wurtzite AlN alloyed with Zn and Si at 8.33% and 8.33% of the cation sites, respectively, film orientation (0001), biaxial strain +3%, one Al<sub>40</sub>Zn<sub>4</sub>Si<sub>4</sub>N<sub>48</sub> SQS, switching path: uniform, via layered hexagonal / HSE06 on r2SCAN+rVV10 geometries / calculated bandgap energy (at the transition state): 4.4 eV
vacancy-compensated Er-doped Hf<sub>0.5</sub>Zr<sub>0.5</sub>O<sub>2</sub> (monoclinic, P21/c) with 6.25% Er on cation sites and 1.56% vacancies on O sites, polar-phase (001) in-plane lattice, ε<sub>∥</sub> = +2%, this phase in its lowest-energy epitaxial orientation, single quasirandom Hf<sub>15</sub>Zr<sub>15</sub>Er<sub>2</sub>O<sub>63</sub> supercell / r2SCAN+rVV10 (remark: not checked against measurements; 4f levels left out) / calculated bandgap energy (counting any defect levels): 4.1 eV
tetragonal KNbO<sub>3</sub> with a 180° domain wall parallel to (110), ε<sub>xx</sub> = ε<sub>yy</sub> = -2%, polar axis along z / r2SCAN+rVV10 (remark: not checked against measurements) / calculated bandgap energy (of a single domain, on the supercell's k-mesh): 2.2 eV / calculated bandgap energy (with the walls, on the supercell's k-mesh): 2.1 eV / valence band maximum referenced to the monodomain VBM: 0.00 eV / ΔE<sub>c</sub> relative to a single domain: -0.01 eV
wurtzite AlN alloyed with B and Y at 16.7% and 16.7% of the cation sites, respectively, fully relaxed, single Al<sub>32</sub>B<sub>8</sub>Y<sub>8</sub>N<sub>48</sub> SQS / HSE06 on r2SCAN+rVV10 geometries (remark: this method missed its lab check) / calculated bandgap energy (counting any defect levels): 3.5 eV
tellurium-doped o-Hf<sub>0.5</sub>Zr<sub>0.5</sub>O<sub>2</sub> (Pbcn), dopant content 3.12% of cation sites, fully relaxed, single Zr<sub>16</sub>Hf<sub>15</sub>TeO<sub>64</sub> SQS / HSE06 on r2SCAN+rVV10 geometries (remark: not checked against measurements) / calculated bandgap energy (counting any defect levels): 4.6 eV
a bilayer of α-In2Se3 (fourfold side up) on α-In2Se3 (fourfold side down) in AbBcA BaCcB stacking, under a vertical pressure of 4 GPa, sites lettered from the bottom, anions in capitals / optB86b-vdW (remark: not checked against measurements; a layer's own planes slip at some shifts, so it may keep its form only by symmetry) / calculated bandgap energy: 0.2 eV
wurtzite Ga<sub>0.75</sub>Sc<sub>0.25</sub>N with 8.33% B on the cation sublattice, zero stress, single Ga<sub>32</sub>Sc<sub>12</sub>B<sub>4</sub>N<sub>48</sub> SQS, lowest-energy unconstrained switching path found, 48 f.u. reversed / HSE06 on r2SCAN+rVV10 geometries / calculated bandgap energy (at the transition state): 3.4 eV
Si-doped o-ZrO<sub>2</sub> (Pca2₁) at 6.25% of the cation sites, with the dopants layered in successive adjacent cation planes perpendicular to b, σ = 0, Zr<sub>30</sub>Si<sub>2</sub>O<sub>64</sub> cell, lowest unconstrained +P → −P path found for 32 f.u. / HSE06 on r2SCAN+rVV10 geometries / calculated bandgap energy (at the transition state): 5.5 eV
t-phase Hf<sub>0.5</sub>Zr<sub>0.5</sub>O<sub>2</sub> (P42/nmc) with 12.5% Sc (cation-site basis) and 3.12% compensating O vacancies (O-site basis), polar-phase (001) in-plane lattice, ε<sub>∥</sub> = 0%, this phase in its lowest-energy epitaxial orientation, single quasirandom Hf<sub>14</sub>Zr<sub>14</sub>Sc<sub>4</sub>O<sub>62</sub> supercell / LDA (remark: not checked against measurements) / calculated bandgap energy (counting any defect levels): 4.0 eV
t-phase HfO<sub>2</sub> (P42/nmc) with 6.25% Sc (cation-site basis) and 1.56% compensating O vacancies (O-site basis), fully relaxed, single Hf<sub>30</sub>Sc<sub>2</sub>O<sub>63</sub> SQS / r2SCAN+rVV10 (remark: not checked against measurements) / calculated bandgap energy (counting any defect levels): 4.7 eV
Si-doped o-HfO<sub>2</sub> (Pca2₁) at 6.25% of the cation sites, with the dopants layered in successive adjacent cation planes perpendicular to b, stress-free Hf<sub>30</sub>Si<sub>2</sub>O<sub>64</sub> supercell, uniform ferroelectric switching through the tetragonal phase / HSE06 on r2SCAN+rVV10 geometries / calculated bandgap energy (at the transition state): 6.2 eV
Pca2₁ HfO<sub>2</sub> with 3.12% Sr on cation sites, compensated by vacancies on 1.56% of O sites, polar-phase (111) in-plane lattice, ε<sub>∥</sub> = +1%, this phase in its lowest-energy epitaxial orientation, single quasirandom Hf<sub>31</sub>SrO<sub>63</sub> supercell / HSE06 on r2SCAN+rVV10 geometries (remark: not checked against measurements) / calculated bandgap energy (counting any defect levels): 5.3 eV
wurtzite GaN:Hf with 6.25% cation-site substitution and 2.08% of cation sites vacant for charge compensation, fully relaxed, single Ga<sub>44</sub>Hf<sub>3</sub>N<sub>48</sub> SQS / HSE (remark: this method missed its lab check) / calculated bandgap energy (counting any defect levels): 2.2 eV
t-phase Hf<sub>0.5</sub>Zr<sub>0.5</sub>O<sub>2</sub> (P42/nmc) with 6.25% Sc (cation-site basis) and 1.56% compensating O vacancies (O-site basis), polar-phase (111) in-plane lattice, ε<sub>∥</sub> = 0%, this phase in its lowest-energy epitaxial orientation, single quasirandom Hf<sub>15</sub>Zr<sub>15</sub>Sc<sub>2</sub>O<sub>63</sub> supercell / HSE06 on r2SCAN+rVV10 geometries (remark: not checked against measurements) / calculated bandgap energy (counting any defect levels): 5.7 eV
antipolar orthorhombic (Pbca) Hf0.5Zr0.5O2 with La on 6.25% of the cation sites, Y on 6.25% of the cation sites and compensating vacancies on 3.12% of the O sites, stress-free, one quasi-random Hf14Zr14La2Y2O62 cell / HSE06 on r2SCAN+rVV10 geometries (remark: not checked against measurements) / calculated bandgap energy (counting any defect levels): 5.3 eV
tetragonal (P42/nmc) Hf0.5Zr0.5O2 with Sr on 3.12% of the cation sites and compensating vacancies on 1.56% of the O sites, clamped to the polar phase's (111) plane at +1% biaxial strain, in its own lowest orientation, one quasi-random Zr16Hf15SrO63 cell / HSE06 on r2SCAN+rVV10 geometries (remark: not checked against measurements; the tetragonal cell is distorted, and is tetragonal only on average) / calculated bandgap energy (counting any defect levels): 5.7 eV
wurtzite AlN with Ca on 18.8% of the cation sites and compensating vacancies on 6.25% of the N sites, stress-free, one quasi-random Al39Ca9N45 cell / HSE (remark: this method missed its lab check) / calculated bandgap energy (counting any defect levels): 1.9 eV
layered hexagonal (held flat) AlN with B on 2.08% of the cation sites, stress-free, one quasi-random Al47BN48 cell / LDA (remark: the same calculation in HSE06 missed its lab check) / calculated bandgap energy (counting any defect levels): 3.3 eV
monoclinic (P21/c) ZrO2 with Ge on 18.8% of the cation sites, stress-free, one quasi-random Zr26Ge6O64 cell / LDA (remark: not checked against measurements; the monoclinic phase is strongly distorted) / calculated bandgap energy (counting any defect levels): 3.4 eV
vacancy-compensated Mg-doped Hf<sub>0.5</sub>Zr<sub>0.5</sub>O<sub>2</sub> (monoclinic, P21/c) with 3.12% Mg on cation sites and 1.56% vacancies on O sites, polar-phase (111) in-plane lattice, ε<sub>∥</sub> = 0%, this phase in its lowest-energy epitaxial orientation, single quasirandom Zr<sub>16</sub>Hf<sub>15</sub>MgO<sub>63</sub> supercell / r2SCAN+rVV10 (remark: not checked against measurements; the monoclinic phase is strongly distorted) / calculated bandgap energy (counting any defect levels): 4.3 eV
an SnS-type monolayer of SnSe, at +4% biaxial strain, relaxed from a polar start / HSE06 on r2SCAN+rVV10 geometries (remark: not checked against measurements) / calculated bandgap energy: 1.9 eV
polar orthorhombic (Pca21) HfO2 with La on 6.25% of the cation sites, Sc on 6.25% of the cation sites and compensating vacancies on 3.12% of the O sites, stress-free, one quasi-random Hf28La2Sc2O62 cell / r2SCAN+rVV10 (remark: not checked against measurements) / calculated bandgap energy (counting any defect levels): 3.9 eV
parallel bilayer of CdI2-type CaCl2 on InSe in AbbA CaB stacking, registry given bottom first, anions in caps, strained to a shared lattice constant a / rev-vdW-DF2 with spin-orbit coupling (remark: not checked against measurements) / calculated bandgap energy: 1.4 eV
(10-10) 180° domain wall in wurtzite MgS, zigzag inversion domain boundary of IDB* type, (0001) biaxial strain of -3% / r2SCAN+rVV10 (remark: not checked against measurements; small changes of the gap are unreliable) / calculated bandgap energy (of a single domain, on the supercell's k-mesh): 4.2 eV / calculated bandgap energy (with the walls, on the supercell's k-mesh): 4.3 eV / valence band maximum referenced to the monodomain VBM: -0.01 eV / ΔE<sub>c</sub> relative to a single domain: 0.03 eV